Computed values

transition-state theory on rev-vdW-DF2//r²SCAN+rVV10 gives the reaction O-[C4H12NSi]* + Hf(OtBu)4 → O-Hf(OtBu)3* + [C4H12NSi]OtBu (Hf(OtBu)4 = tetrakis(tert-butoxo)hafnium) at a full inhibitor layer of bis(dimethylamino)dimethylsilane (bound by SiMe2(NMe2)2 + H* → SiC4H12N* + C2H7N; 1.7 per nm²) on amorphous HfO2 with 6.7 OH/nm² (1.19 nm² cell, gas at 10 Pa) (remark: not checked against measurements; crowded by its periodic images; from a constrained structure, not a true saddle; one patch of a glass that a learned potential made; with estimated vibrations) a lg(k/s⁻¹) for the reaction starting from the adsorbed state, 250 °C of -12.1.

transition-state theory on HSE06-D3(BJ)//r²SCAN+rVV10 predicts that the reaction Ru(tmm)(CO)3 → Ru(tmm)(CO)2* + CO (Ru(tmm)(CO)3 = tricarbonyl(trimethylenemethane)ruthenium) at a full inhibitor layer of butyltrihydroxysilane (bound by Si(nBu)(OH)3 + H* → SiC4H11O2* + H2O; 2.8 per nm²) on amorphous SiO2 with 4.1 OH/nm² (1.45 nm² cell, gas at 10 Pa) (remark: not checked against measurements; from a constrained structure, not a true saddle; one patch of a glass that a learned potential made; the slab has a lower form; with estimated vibrations) has a lg(k/s⁻¹) for the reaction starting from the adsorbed state, 250 °C of -20.7.

transition-state theory on ωB97M-V//r²SCAN+rVV10 gives the reaction hexyne → C6H10* (in which the surface's Si-N bond parts; hexyne = 3-hexyne) on a-Si3N4 with 4.3 NH2/nm² and 4.3 NH/nm² (1.16 nm² cell, gas at 10 Pa) (remark: r2SCAN+rVV10 missed its lab check on sticking probabilities; its edge-sharing tetrahedra may be unusually reactive; one patch of a glass that a learned potential made; the adsorbed and transition states count from slightly different forms of the surface; the reference surface relaxed to a lower form; the slab has a lower form; the surface rearranged as it relaxed; with estimated vibrations) a lg(k/s⁻¹) for the reaction starting from the adsorbed state, 250 °C of -9.4.

transition-state theory on optB88-vdW//r²SCAN+rVV10 predicts that the reaction [C4H7O2]* + MoCl5 → Cl* + [C4H7O2]MoCl4* at a full inhibitor layer of butanoic acid (bound by nPrCOOH + OH* → C4H7O2* + H2O; 4.5 per nm²), less one molecule per cell, on amorphous Al2O3 with 7.2 OH/nm² (1.11 nm² cell, gas at 10 Pa) (remark: not checked against measurements; an unconfirmed saddle; one patch of a glass that a learned potential made; the reference layer relaxed to a lower form; the slab has a lower form; with estimated vibrations) has a lg(k/s⁻¹) for the reaction starting from the adsorbed state, 400 °C of -0.7.

transition-state theory on optB88-vdW//r²SCAN+rVV10 gives the reaction Ru(tmm)(CO)3 → Ru(tmm)(CO)2* + CO* (Ru(tmm)(CO)3 = tricarbonyl(trimethylenemethane)ruthenium) at a full inhibitor layer of ethanol (bound by EtOH → C2H5O* + ½ H2; 5.7 per nm²) on Ru (0001), bare (1.57 nm² cell, gas at 10 Pa) (remark: not checked against measurements; from a constrained structure, not a true saddle; the inhibitors move aside, over an unknown barrier; the top may be a constrained point on the way into the layer; with estimated vibrations) a lg(k/s⁻¹) for the reaction starting from the adsorbed state, 250 °C of -7.2.